With r²SCAN+rVV10, we obtain for the reaction GaH(g) + H* → GaH2* (insertion in a surface bond) at a surface Al atom on H-covered AlN(0001) (H on three top atoms in four, 1.00 nm² cell) a TS distance between the Ga and Al atoms that become bonded of 2.68 Å, a TS distance between the Ga and H atoms that become bonded of 1.56 Å, a TS bond length of the Al–H bond that is cleaved of 3.06 Å and a lower bound on the magnitude of the imaginary frequency at the transition state of 322 1/cm.